## bare TiN(100) slab, MoO2Cl2 adsorbed on a full inhibitor layer of ethanol (bound by EtOH → C2H5O* + ½ H2; 6.7 per nm²), less one molecule per cell,, cell footprint 1.78 nm²
optB88-vdW//r²SCAN+rVV10 results
remark: not checked against measurements
E_ads of the molecule (negative = bound): -3.64 eV

## a-SiO2 with an OH site density of 4.1 sites/nm², MoCl5 adsorbed on a full inhibitor layer of 2,2,6,6-tetramethyl-3,5-heptanedione (enol) (bound by Hthd + OH* → C11H19O2* + H2O; 1.4 per nm²), cell footprint 1.45 nm²
r²SCAN+rVV10 results
remark: not checked against measurements; one patch of a glass that a learned potential made; the reference layer relaxed to a lower form; the slab has a lower form
E_ads of the molecule (negative = bound): -0.66 eV

## beta-Si3N4 (0001) with 6.0 OH and 6.0 NH groups per nm², acetylacetone (enol) adsorbed, cell footprint 1.50 nm²
r²SCAN+rVV10 results
remark: not checked against measurements; the slab has a lower form
E_ads of the molecule (negative = bound): -0.80 eV

## clean W(110), WCl5 adsorbed on a full inhibitor layer of acetic acid (bound by AcOH → C2H3O2* + ½ H2; 7.4 per nm²), less one molecule per cell,, cell footprint 1.48 nm²
r²SCAN+rVV10 results
remark: not checked against measurements; the adsorbed precursor is ionized, so this holds only at about one per cell
E_ads of the molecule (negative = bound): -1.49 eV

## amorphous HfO2 with 6.7 OH per nm², HfCl4 adsorbed on a full inhibitor layer of bis(dimethylamino)dimethylsilane (bound by SiMe2(NMe2)2 + H* → SiC4H12N* + C2H7N; 1.7 per nm²), 1.19 nm² cell
rev-vdW-DF2//r²SCAN+rVV10 results
remark: not checked against measurements; includes a rearrangement of the surface; one patch of a glass that a learned potential made
E_ads of the molecule (negative = bound): -1.79 eV

## clean Ru(0001), tetrakis(dimethylamido)hafnium adsorbed on a full inhibitor layer of hexamethyldisilazane (bound by SiMe3(NHSiMe3) → Si2C6H18N* + ½ H2; 1.9 per nm²), cell footprint 1.57 nm²
optB88-vdW//r²SCAN+rVV10 results
remark: not checked against measurements
E_ads of the molecule (negative = bound): -0.83 eV

## non-crystalline Al2O3 with an areal fluorine density of 7.2 atoms nm⁻², HfCl4 adsorbed, cell footprint 1.11 nm²
HSE06-D3(BJ)//r²SCAN+rVV10 results
remark: not checked against measurements; includes a rearrangement of the surface; one patch of a glass that a learned potential made; the slab has a lower form
E_ads of the molecule (negative = bound): -1.68 eV

## bare Cu(111), MoOF4 adsorbed, 0.88 nm² cell
optB88-vdW//r²SCAN+rVV10 results
remark: not checked against measurements
E_ads of the molecule (negative = bound): -0.74 eV